Computed values

GGA-PBE run on (11-20) VTaC2 surface [R-3m], 6.2 Å slab finished: surface energy = 3.15 J/m2
r²SCAN+D4 run on (100) SrCu2O3 surface [Pmmn], 6.0 Å slab (remark: doubtful) finished: surface energy = 1.16 J/m2
vdW-DF run on (10-11) Hf2N2Se surface [P-3m1], 8.4 Å slab (remark: doubtful: it includes the strain energy of another functional's geometry) finished: surface energy = 2.05 J/m2
RPBE run on (100) ordered Hg0.2Mg0.8Te surface [I-4], 10.2 Å slab (remark: doubtful: it includes the strain energy of another functional's geometry) finished: surface energy = 0.43 J/m2
PET-OMAD-S (machine-learned potential) run on TiMoGe2Si2 [C2], (100) surface, 4.2 Å film finished: surface energy = 1.50 J/m2
GGA-PBEsol run on KLaHf2O6 [I-42m], (100) surface, 5.7 Å film finished: surface energy = 1.05 J/m2
GGA-PBEsol run on MgZn3O4 [Cm], (010) surface, 6.5 Å film finished: surface energy = 1.13 J/m2
revPBE run on (11-20) NiAs-type PdSb surface, 8.1 Å slab (remark: doubtful: it includes the strain energy of another functional's geometry) finished: surface energy = 0.60 J/m2
GGA-PBE run on (101) InTe surface [I4/mcm], 10.8 Å slab (remark: doubtful: it includes the strain energy of another functional's geometry) finished: surface energy = 0.32 J/m2
GGA-PBEsol run on (110) ZrPtGe surface [F-43m], 10.8 Å slab finished: surface energy = 2.13 J/m2
PET-OMAD-S (machine-learned potential) run on (11-20) Al2B3As5 surface [R3m], 5.4 Å slab finished: surface energy = 0.75 J/m2
GGA-PBE run on PtPd2Ni3Si3 [Amm2], (010) surface, 5.3 Å film finished: surface energy = 1.64 J/m2